Computed values

According to r²SCAN+D4, Ba2Lu2O5 in P4/mmm (+3% biaxial strain in the (001) plane) has a lowest q = 0 optical phonon frequency ν_opt (minus sign if imaginary) of 13.67 cm-1, a mean electronic dielectric constant ε∞ of 4.013, a long-wavelength refractive index n∞ averaged over polarisation directions of 2.003 and a birefringence (ne − no) of 0.040.
According to PBEsol, RbK2TlI4 in #10 (remark: doubtful: two programs disagree under PBEsol) has a directional harmonic mean hole mass ⟨1/mh*⟩⁻¹ of 1.977 m_0.
According to PET-MAD-S 1.6+D3(BJ) (machine-learned potential), AlTe in R3m has a cell volume per atom of 31 Å^3/atom.
According to PBE0, Ba2MnTeO6 in #225 (-0.75% biaxial strain in the (001) plane) (remark: not the ground state) has a lowest q = 0 optical phonon frequency ν_opt (minus sign if imaginary) of 94.81 cm-1.
At the PBEsol level, Zn4AsPN6 in #8 (+2% biaxial strain in the (010) plane, other dimensions held) (remark: without LO-TO splitting) shows a highest phonon wavenumber at q = 0 (without LO–TO splitting) of 899 cm-1.
According to HISS, LaSeO3F in #11 (remark: without LO-TO splitting) has a highest phonon wavenumber at q = 0 (without LO–TO splitting) of 916 cm-1.
At the PBEsol level, RhPt5 in #65 (remark: without LO-TO splitting) shows a highest phonon wavenumber at q = 0 (without LO–TO splitting) of 206 cm-1.
At the HSE06 level, CaH4O2BrCl in Cm shows a calculated smallest valence-to-conduction band gap at the same k-point of 6.176 eV.
According to CHGNet 0.3.0 (machine-learned potential), Mg3SnS4 in #123 (+3.6% shear strain between [100] and [001]) has an elastic strain energy of 0.414 meV per atom and a shear stress τ of 0.294 GPa.
According to PBEsol, Zr2Pt2GeSi in #160 has a cell volume per atom of 19 Å^3/atom.
At the HSE06 level, Au2AgSn in I-4m2 shows a calculated VBM–CBM gap of 0.0 eV.
At the r²SCAN level, Mg3MoAs4 in #31 shows a directional harmonic mean hole mass ⟨1/mh*⟩⁻¹ of 0.657 m_0.